DFT results

At the RPBE on rescaled r²SCAN geometries level, a suspended (111)-oriented film, 0.42 nm in thickness, of osmium monosilicide (OsSi) (space group Pm-3m, no. 221) (5-layer slab, Si-terminated on both sides) (remark: this method missed its lab check on elements' work functions) shows a workfunction ϕ of 5.14 eV. According to rev-vdW-DF2, F adlayer on the Al-terminated NiAl(100) surface (surface cell area 1.0 nm²) (remark: the surface itself rearranges) has a Φ(θ = 14.1 nm⁻²) of 6.00 eV and a mean Bader charge per adsorbate at 14.1 per nm² of -0.90 e. At the r²SCAN on rescaled PBEsol geometries level, a free-standing 1.13 nm thick (111) film of Pt (space group Fm-3m) (5 atomic layers, with 7.5 O atoms/nm² adsorbed in an ordered layer on the top face) (remark: this method missed its lab check on elements' work functions) shows a mean work function φ (upper and lower surfaces) of 5.95 eV. At the RPBE on rescaled r²SCAN geometries level, a free-standing 1.09 nm thick (112) film of NbP (space group I41md) (10 atomic layers, unlike faces with the top one Nb-terminated, with 3.4 N atoms/nm² adsorbed in an ordered layer on the top face) (remark: this method missed its lab check on elements' work functions) shows a mean work function φ (upper and lower surfaces) of 4.35 eV. According to RPBE//r²SCAN+rVV10, Br adsorbed on clean Ru(10-10), coverage 2.2 nm⁻² (0.92 nm² surface cell) (remark: its electronic state is in doubt; r2SCAN+rVV10 missed its lab check on level shifts; r2SCAN+rVV10's magnetism here may be an artefact) has an electronic work function of 4.79 eV and a ΔWF vs. unmodified surface of 0.23 eV. According to PBEsol on rescaled r²SCAN geometries, a suspended (0001)-oriented film, 3.02 nm in thickness, of molybdenum monophosphide (MoP) (space group P-6m2, no. 187) (thickness 19 atomic layers, two Mo-terminated surfaces, plus an ordered top-side O adlayer, areal density 5.5 at./nm²) (remark: this method missed its lab check on elements' work functions) has a mean work function φ (upper and lower surfaces) of 4.51 eV. At the rev-vdW-DF2//r²SCAN+rVV10 level, Cl adsorbed on clean Co(0001), coverage 9.5 nm⁻² (0.63 nm² surface cell) (remark: r2SCAN+rVV10 missed its lab check on level shifts) shows an electronic work function of 5.41 eV and a ΔWF vs. unmodified surface of 0.18 eV. According to rev-vdW-DF2//r²SCAN+rVV10, initially bare Mo(100), after adsorbing 1.3 H per nm² (0.79 nm² cell) (remark: r2SCAN+rVV10 missed its lab check on level shifts; r2SCAN+rVV10's magnetism here may be an artefact) has an electronic work function of 4.48 eV and a ΔWF vs. unmodified surface of 0.12 eV. At the RPBE//r²SCAN+rVV10 level, O adsorbed on clean Ir(111), coverage 3.9 nm⁻² (0.76 nm² surface cell) (remark: r2SCAN+rVV10 missed its lab check on level shifts) shows an electronic work function of 5.64 eV and a ΔWF vs. unmodified surface of 0.28 eV. At the DFT-r2SCAN level, a suspended (001)-oriented film, 2.95 nm in thickness, of niobium monoarsenide (NbAs) (space group I4_1md, no. 109) (20 atomic planes, different top and bottom terminations (top: Nb), ordered array of 8.3 N adatoms per nm² on the upper surface) (remark: this method missed its lab check on elements' work functions) shows a mean work function φ (upper and lower surfaces) of 5.98 eV. At the rev-vdW-DF2//r²SCAN+rVV10 level, S adsorbed on clean Rh(100), coverage 3.5 nm⁻² (1.15 nm² surface cell) (remark: r2SCAN+rVV10 missed its lab check on level shifts) shows an electronic work function of 5.41 eV and a ΔWF vs. unmodified surface of 0.03 eV. At the PBEsol on rescaled r²SCAN geometries level, an unsupported nanowire of diameter 2.04 nm with its axis along [010], made of nickel monosilicide (NiSi) (space group Pnma, no. 62) (92 atoms/cell, cell formula Ni46Si46) (remark: this method missed its lab check on elements' work functions) shows a workfunction ϕ of 4.74 eV. According to PBEsol on rescaled r²SCAN geometries, a suspended (001)-oriented film, 0.73 nm in thickness, of hafnium disilicide (HfSi2) (space group Cmcm, no. 63) (thickness of 4 atomic planes) (remark: this method missed its lab check on elements' work functions) has a workfunction ϕ of 4.41 eV. At the DFT-r2SCAN level, an unsupported nanowire of diameter 0.95 nm with its axis along [001], made of platinum monosilicide (PtSi) (space group Pnma, no. 62) (28 atoms/cell, cell formula Pt14Si14) (remark: this method missed its lab check on elements' work functions; partly reconstructed from the ideal cut; counted from a Fermi level inside its gap) shows a workfunction ϕ of 4.67 eV. According to RPBE on rescaled r²SCAN geometries, an unsupported nanowire of diameter 0.65 nm with its axis along [111], made of tantalum(III) nitride (TaN) (space group Fm-3m, no. 225) (24 atoms/cell, cell formula Ta12N12) (remark: this method missed its lab check on elements' work functions; partly reconstructed from the ideal cut; counted from a Fermi level inside its gap) has a workfunction ϕ of 3.28 eV. According to PBEsol on rescaled r²SCAN geometries, an unsupported nanowire of diameter 2.05 nm with its axis along [100], made of columbium (Nb) (space group Im-3m, no. 229) (60 atoms in one repeat length) (remark: this method missed its lab check on elements' work functions) has a workfunction ϕ of 4.06 eV.